Simulation summary

[DD-RSH-CAM + a hydrogenic model with r2SCAN's band mass] 1T-HfS₂ (space group No. 164), Li at an interstitial site (Liᵢ) (remark: a lower state may be missing; this method missed its lab check): (+1/0) donor level above the valence band = 2.02 eV, (+1/0) donor level below the conduction band = 0.02 eV
[HSE06 on r2SCAN geometries] extra Mg atom in amorphous SiOₓ with x = 1.5, averaged over cells with only the lowest-energy site of each counted (remark: not checked against measurements; the glass is a bond-switching model): (+2/0) transition level above the valence band = 1.71 eV
[HSE06 hybrid DFT] ferroelectric orthorhombic HfO₂, Cr at an interstitial site (Crᵢ) (remark: a lower state may be missing; less sure for a partly filled d or f shell; the host's gap may be too narrow; this method missed its lab check): (+1/0) donor level above the valence band = 4.80 eV, (+1/0) donor level below the conduction band = 1.28 eV
[r2SCAN meta-GGA] beta-N₄Si₃, P atom occupying a Si lattice site (P_Si), N↑ − N↓ equivalent to 1 μB at q = 0 and 0 μB at q = -1, higher-lying local minimum at q = 0 (remark: one charge is never the lowest (negative U); it has rearranged away from the named sites; this method missed its lab check): (0/−1) acceptor level above the valence band = 2.60 eV, (0/−1) acceptor level below the conduction band = 2.39 eV
[dielectric-dependent range-separated hybrid r2SCAN] Fe atom at an interstitial site inside a suspended 2H-MoS₂ monolayer (remark: the same atoms are lower as another defect; such values missed their lab check): (+2/+1) double donor level above the valence band = -0.01 eV, (+2/+1) double donor level below the conduction band = 2.76 eV, ε(+2/+1) vs. vacuum = -6.67 eV, (+1/0) donor level above the valence band = 1.48 eV, (+1/0) donor level below the conduction band = 1.27 eV, ε(+1/0) vs. vacuum = -5.18 eV
[r2SCAN with HSE06 band edges] rutile MgF2 (space group P42/mnm), interstitial H (remark: the host's gap may be too narrow): (+1/−1) transition level above the valence band = 6.68 eV, (+1/−1) transition level below the conduction band = 2.79 eV
[DD-RSH-CAM] rutile (O₂Ti), Nb atom occupying a Ti lattice site (Nb_Ti) (remark: less sure for a partly filled d or f shell; this method missed its lab check): (+1/0) donor level above the valence band = 3.35 eV, (+1/0) donor level below the conduction band = 0.72 eV; vs observed: O2Ti (phase not stated): defect level below the conduction band 0.05 eV (for Nb, donor, approximate ionization energy)
[DD-r2SCAN] diamond cubic Si (space group Fd-3m), B on Si's site next to interstitial Ni, net spin 1 μB at charge 0 and 0 μB at charge -1: (0/−1) acceptor level above the valence band = 0.35 eV, (0/−1) acceptor level below the conduction band = 0.80 eV